Calculations on a surface Mo atom (bonded to O and 10 Mo, and to O of the adsorbate; 1.0 Å below the adsorbate-free surface's top heavy atom) beside reacted Hf(OtBu)4 (split into C12H27HfO3 (on O) and C4H9O (on Mo)) on half-monolayer (2×1) phase of O in triply coordinated sites on Mo(110) (surface concentration Γ = 0.55 nm⁻²) with r2SCAN on r2SCAN+rVV10 geometries (remark: other products may be lower) yield a Bader effective charge of molybdenum in the ground state of 0.62 e and a Bader charge on Mo in the core-hole state, including the charge of the hole of 0.19 e.